| Crystal | Space group | Case | Theory | Result |
|---|---|---|---|---|
| Cu3AuS2 | R32 | +3% uniaxial strain along [0001] | SevenNet-l3i5 (machine-learned potential) | energy relative to the unstrained cell 1.621 meV/atom; uniaxial stress, positive in tension 0.798 GPa |
| hexagonal YZnAl | P6_3/mmc, no. 194 | biaxial ε_∥ = -1.2%, (0001) plane | SG4 | energy relative to the unstrained cell 2.443 meV/atom; mean in-plane stress, positive in tension -1.905 GPa |
| trigonal Ir2Rh3Ag | P3m1, no. 156 | +1.5% [0001] uniaxial strain | PET-MAD-S 1.6 (machine-learned potential) | energy relative to the unstrained cell 3.178 meV/atom; uniaxial stress, positive in tension 4.690 GPa |
| triclinic Ag4Zn2SnSiO8 | P1, no. 1 | biaxial ε_∥ = -2.4%, (100) plane | MACE-MPA-0 (machine-learned potential) | energy relative to the unstrained cell 4.779 meV/atom; mean in-plane stress, positive in tension -2.175 GPa |
| ZrPtSi | Pnma | +3.6% uniaxial strain along [100] | optPBE-vdW | energy relative to the unstrained cell 12.22 meV/atom; uniaxial stress, positive in tension 6.321 GPa |
| delafossite ScCuO2 | R-3m, no. 166 | +4.5% biaxial strain parallel to (0001), zero out-of-plane strain | PBEsol | energy relative to the unstrained cell 39.64 meV/atom; mean in-plane stress, positive in tension 10.87 GPa |
| trigonal InAlAs2 | P3m1, no. 156 | biaxial ε_∥ = -3%, (11-20) plane | r²SCAN | energy relative to the unstrained cell 18.98 meV/atom; mean in-plane stress, positive in tension -3.950 GPa |
| trigonal W3S2Se4 | P3m1, no. 156 | +1.5% [11-20] uniaxial strain | r2SCAN+rVV10 | energy relative to the unstrained cell 2.742 meV/atom; uniaxial stress, positive in tension 2.871 GPa |
| orthorhombic Cd3MgS2Se2 | Cmmm, no. 65 | [010] axis strained by +1%, remaining dimensions unchanged | MACE-MPA-0 (machine-learned potential) | energy relative to the unstrained cell 0.733 meV/atom; uniaxial stress, positive in tension 1.062 GPa |
| monoclinic Cd6S2Se3Te | Pm, no. 6 | +1.6% [001] uniaxial strain | PBEsol | energy relative to the unstrained cell 1.201 meV/atom; uniaxial stress, positive in tension 0.968 GPa |
| tetragonal Ru6CoNi3 | P4mm, no. 99 | biaxial ε_∥ = -1.2%, (001) plane | PET-OMat-S (machine-learned potential) | energy relative to the unstrained cell 3.750 meV/atom; mean in-plane stress, positive in tension -4.133 GPa |
| orthorhombic Ru2TaVO8 | Imm2, no. 44 | biaxial ε_∥ = -1.2%, (010) plane | PET-MAD-S 1.6 (machine-learned potential) | energy relative to the unstrained cell 5.326 meV/atom; mean in-plane stress, positive in tension -7.020 GPa |